Computed values

Calculations on Re_Pt in PtAl2 (Fm-3m, #225) with r2SCAN yield a QTAIM atomic charge q(Re) of -4.62 e, a magnetic moment on the Re atom of 0 μB, a relaxation volume of 1.7 Å³ and a minimum Re-Al distance of 2.53 Å.